DFT results

a-HfO2 (6.7 OH/nm²), reaction O-H* + Hf(NMe2)4 → O-Hf(NMe2)3* + HNMe2 (Hf(NMe2)4 = tetrakis(dimethylamido)hafnium) at a full inhibitor layer of (dimethylamino)dimethyl(3,3,3-trifluoropropyl)silane (bound by SiMe2(C2H4CF3)(NMe2) + H* → SiC5H10F3* + C2H7N; 1.7 per nm²), 1.19 nm² surface unit cell by optB88-vdW//r2SCAN+rVV10 (remark: not checked against measurements; a surface atom is drawn up, over an unknown barrier; one patch of a glass that a learned potential made; the top may be a constrained point on the way into the layer) => transition-state energy relative to the separated reactants -0.12 eV, shift of the transition-state energy by the inhibitor, inhibited less uninhibited surface, each at its best site 1.89 eV
methylated a-SiO2 representing SiOCH, with surface densities of 2.8 nm⁻² for Si-CH3 and 1.4 nm⁻² for OH, H2 adsorbed on a full inhibitor layer of butanoic acid (bound by nPrCOOH + OH* → C4H7O2* + H2O; 0.7 per nm²), supercell area 1.45 nm², p_gas = 10 Pa by transition-state theory on rev-vdW-DF2//r2SCAN+rVV10 (remark: r2SCAN+rVV10 missed its lab check on layers' densities and losses; one patch of a glass that a learned potential made; the slab may have a lower form) => log10 θeq of the intact molecule at 250 °C, neglecting reactions -6.8
clean (100) surface of TiN, reaction SiMe2(nOct)(NMe2) → SiMe2(nOct)* + NMe2* (SiMe2(nOct)(NMe2) = (dimethylamino)dimethyl(octyl)silane), 1.78 nm² surface unit cell by RPBE//r2SCAN+rVV10 (remark: r2SCAN+rVV10 missed its lab check on barriers; crowded by its periodic images) => activation barrier from the adsorbed state 1.82 eV
clean (0001) facet of Ru, tricarbonyl(2,3-dimethylbutadiene)ruthenium adsorbed on a full inhibitor layer of butanethiol (bound by BuSH → C4H9S* + ½ H2; 5.7 per nm²), less one molecule per cell,, 1.57 nm² surface unit cell by r2SCAN+rVV10 (remark: not checked against measurements) => molecular E_ads, negative for exothermic adsorption -0.60 eV
bare W(110), reaction Hf(NMe2)4 → C8H23HfN4* + H* (by C-H scission; Hf(NMe2)4 = tetrakis(dimethylamido)hafnium) at a full inhibitor layer of benzenethiol (bound by PhSH → C6H5S* + ½ H2; 2.0 per nm²), less one molecule per cell,, 1.48 nm² cell, gas at 10 Pa by transition-state theory on r2SCAN+rVV10 (remark: not checked against measurements; with estimated vibrations) => Arrhenius Ea of the reaction from the adsorbed state at 250 °C 0.35 eV, log10(ν / s⁻¹) of the reaction out of the adsorbed state at 250 °C 13.1, log k (base 10, k in s⁻¹) for the surface reaction from the adsorbed state at 250 °C 9.7, log kb (base 10, backward reaction, s⁻¹) at 250 °C 5.7, log10 of the reactive sticking coefficient at 250 °C 0.0